Computed values

- RbNpP$_{2}$O$_{8}$ (C2/m, monoclinic): r2SCAN effective mass of electrons along the crystallographic b axis 5.6 m_0, electron effective mass at 2° from the a axis 28 m_0
- Mg2NiCl6 (C2/m): r²SCAN+U+rVV10 effective mass of electrons along the crystallographic b axis 2.4 m_0
- FeCa$_{6}$N$_{5}$ (P6$_{3}$/mcm, hexagonal): r2SCAN in-plane (ab) electron effective mass 2.4 m_0
- MnNaRb$_{3}$Cl$_{6}$ (R$\bar{3}$m, rhombohedral): r²SCAN+U+rVV10 in-plane (ab) electron effective mass 0.46 m_0, c-axis electron effective mass 0.50 m_0
- TlTaOBr2Cl2 (C2): r²SCAN+rVV10 c-axis electron effective mass 0.43 m_0, effective mass of electrons along the crystallographic b axis 1.1 m_0
- TiPdTeO$_{6}$ (P$\bar{3}$1c, trigonal): r2SCAN in-plane (ab) electron effective mass 7.4 m_0, c-axis electron effective mass 24 m_0
- AgLa$_{3}$GeSe$_{7}$ (P6$_{3}$, hexagonal): r²SCAN+rVV10 in-plane (ab) electron effective mass 1.0 m_0, c-axis electron effective mass 0.47 m_0
- VCaP$_{2}$O$_{7}$ (P$\bar{1}$, triclinic): r²SCAN+U m$_{e}$* (16° from [11$\bar{1}$]) 0.52 m_0, m$_{e}$* (26° from [1$\bar{1}$1]) 0.54 m_0, electron effective mass m$_{e}$* (16° off the b-axis) 0.63 m_0
- CuYCsBr$_{5}$ (C2/c, monoclinic): r²SCAN+rVV10 electron mass 10° off the c-axis 0.52 m_0, effective mass of electrons along the crystallographic b axis 1.1 m_0, electron effective mass at 10° from the normal to the bc plane 1.4 m_0
- MgPSe$_{2}$S (C2/m, monoclinic): r²SCAN+rVV10 effective mass of electrons along the crystallographic b axis 0.44 m_0, electron effective mass along the a axis 0.50 m_0, effective electron mass along c* 3.3 m_0
- PbAg$_{2}$SiS$_{4}$ (I222, orthorhombic): r2SCAN c-axis electron effective mass 0.52 m_0, effective mass of electrons along the crystallographic b axis 0.58 m_0, electron effective mass along the a axis 0.59 m_0
- ZnBa$_{2}$GeO (P2$_{1}$/m, monoclinic): r²SCAN+rVV10 effective mass of electrons along the crystallographic b axis 0.38 m_0, m$_{e}$* (5° from [101]) 0.47 m_0, m$_{e}$* (8° from [10$\bar{1}$]) 2.4 m_0
- Na₃PuBr₇ (Cm): r²SCAN+rVV10 electron effective mass in a direction tilted 14 degrees from the perpendicular to the ab plane 6.0 m_0, effective mass of electrons along the crystallographic b axis 15 m_0, electron effective mass at 14° from the a axis 29 m_0
- HgPbLi$_{2}$Br$_{6}$ (R3, rhombohedral): r²SCAN+rVV10 in-plane (ab) electron effective mass 2.3 m_0, c-axis electron effective mass 2.2 m_0
- TiNpAgO$_{6}$ (P$\bar{3}$1c, trigonal): r2SCAN in-plane (ab) electron effective mass 17 m_0, c-axis electron effective mass 26 m_0
- Rb3Sb2Br9 (P-3m1): r²SCAN+rVV10 in-plane (ab) electron effective mass 0.41 m_0, c-axis electron effective mass 0.40 m_0
- TlKCl$_{4}$ (I4$_{1}$/a, tetragonal): r²SCAN+rVV10 in-plane (ab) electron effective mass 0.67 m_0, c-axis electron effective mass 0.91 m_0
- PbCrF4 (I4/mcm): r²SCAN+U in-plane (ab) electron effective mass 0.67 m_0, c-axis electron effective mass 0.57 m_0
- Fe$_{2}$AgKBr$_{8}$ (P$\bar{3}$, trigonal): r²SCAN+U+rVV10 in-plane (ab) electron effective mass 15 m_0, c-axis electron effective mass 25 m_0
- MnSnO3 (C2/c): r²SCAN+U electron effective mass at 6° from the a axis 0.36 m_0, conduction-band effective mass normal to that direction 0.33 m_0
- SnCaLi$_{2}$F$_{8}$ (I$\bar{4}$, tetragonal): r2SCAN in-plane (ab) electron effective mass 0.97 m_0, c-axis electron effective mass 0.87 m_0
- CsKAs2P (Fmmm): r²SCAN+rVV10 c-axis electron effective mass 0.42 m_0, electron effective mass along the a axis 0.68 m_0, effective mass of electrons along the crystallographic b axis 0.92 m_0
- ZnZr(SO4)3 (R3c): r2SCAN in-plane (ab) electron effective mass 4.6 m_0, c-axis electron effective mass 4.1 m_0
- UOI$_{3}$ (C2/m, monoclinic): r²SCAN+rVV10 effective mass of electrons along the crystallographic b axis 14 m_0, electron effective mass at 5° from the a axis 48 m_0